{"formula": "2H-WSe₂", "case": "(0001) biaxial strain, ε = +3.6%", "xc": "GFN1-xTB (tight binding)", "strain energy per atom [meV/atom]": 28.83, "avg. in-plane stress (+ = tension) [GPa]": 6.442}
{"formula": "monoclinic ordered RuGe₀.₅Si₀.₅", "sg": "#4", "case": "under uniaxial strain of +1.5% in the [010] direction", "xc": "r²SCAN", "strain energy per atom [meV/atom]": 1.644, "uniaxial stress (tension positive) [GPa]": 2.506}
{"formula": "Fe5Pt3Ni2", "sg": "P4/mmm", "case": "-3% biaxial strain in the (100) plane", "xc": "GGA-PBEsol", "remark": "doubtful", "strain energy per atom [meV/atom]": 33.60}
{"formula": "monoclinic NaGaSi₂O₆", "sg": "#15", "case": "under uniaxial strain of +2.25% in the [100] direction", "xc": "PET-OMAD-S (machine-learned potential)", "strain energy per atom [meV/atom]": 2.493, "uniaxial stress (tension positive) [GPa]": 3.306}
{"formula": "ordered AlTe₀.₂₅Se₀.₅S₀.₂₅", "case": "freestanding sheet, uniaxially strained in-plane by +4%, normal to a shortest lattice vector", "xc": "r²SCAN", "strain energy per atom [meV/atom]": 10.26, "uniaxial stress (tension positive) [N/m]": 2.714}
{"formula": "Bi2Se2Te", "case": "sheet, -0.8% biaxial strain in its plane", "xc": "CHGNet 0.3.0 (machine-learned potential)", "strain energy per atom [meV/atom]": 0.267, "avg. in-plane σ2D (tension > 0) [N/m]": -0.164}
{"formula": "zinc blende GaN", "case": "ε = +2.4% along [001], all other strain components zero", "xc": "GGA-PBE", "strain energy per atom [meV/atom]": 5.115, "uniaxial stress (tension positive) [GPa]": 5.921}
{"formula": "trigonal ordered Ta₀.₇₅Nb₀.₂₅Ni₂", "sg": "#156", "case": "under +1.5% shear between [0001] and [1-100]", "xc": "PET-MAD-S 1.6 (machine-learned potential)", "strain energy per atom [meV/atom]": 0.584, "σ_shear [GPa]": 1.013}